Calculated properties

formula; system; functional; quadrupole coupling eQVzz/h of ⁶⁹Ga [MHz]; field-gradient asymmetry η; net spin on the atom (in its Voronoi cell) [electrons]
GaN; K incorporated on the Ga sublattice (K_Ga), charge 0, spin 1, about Cs symmetry, nucleus: Ga with 4 N at 1.94 to 2.00 Å, 4.95 Å from the atom with the most spin; HSE06; 11.1; 0.20; 0.000